(110)-oriented HfSiO4 surface (F-43m), film 8.7 angstroms in thickness / PBEsol / mean NN distance 1.669 Å / geometric slab thickness excluding atomic radii 8.676 Å / minimum nearest-neighbour distance 1.544 Å
ordered Hf0.25Zr0.5Ti0.25O2 (I-4), Sb on the Ti site, 1/4 substitution / r2SCAN / a-axis lattice constant 5.050 Å / c 10.46 Å / average nearest-neighbor distance at the 4-coordinate dopant site 2.015 Å / per-atom volume change ΔV/V0 1.122 %
ordered BiSbSe0.5TeS1.5, isolated sheet / PBEsol+D3 (remark: doubtful) / ionisation energy 5.3 eV
cubic perovskite BiKO3 (Pm-3m) / WC (remark: doubtful) / DOS within ~0.4 eV of EF 0.382 states/eV per atom